DFT results

Task: estimate the r2SCAN+rVV10 result for CaSb3 (P-1, no. 2).
Answer: shear modulus 23.6 GPa, Young's modulus 58.4 GPa, Poisson ratio 0.24, density 5.65 g/cm³, hydrostatic bulk modulus 36.8 GPa and universal anisotropy index 1.2

Task: estimate the DFT (r2SCAN) result for AuPd2Mg3Sc3 (P-62m, no. 189).
Answer: shear modulus 13.2 GPa, Young's modulus 37.7 GPa, Poisson ratio 0.43, density 5.84 g/cm³, hydrostatic bulk modulus 85.8 GPa and universal anisotropy index 2.8